DFT results

GGA-PBEsol run on YVO3 [Pnma], (001) surface, 10.4 Å film finished: density of states N(E) averaged over approximately E_F ± 0.2 eV = 0.456 states/eV per atom, spin polarisation near the Fermi level = 99.90 %, highest spin magnetic moment among all atomic sites = 1.528 Bohr magnetons